DFT results

| Crystal | System | Method | Remark | Nearest Ta–N separation [angstrom] | avg. bond-vector change (far from dopants) [angstrom] |
|---|---|---|---|---|---|
| substrate-free HfO2 film 6 cation layers thick, cut parallel to the (001) plane of the monoclinic P21/c crystal | (2×1) surface supercell, unpassivated, 1 Ta_Hf + 1 N_O per 53 Å², dopants in the subsurface (second) cation layer | r²SCAN+rVV10 | not checked against measurements | 1.96 | 0.01 |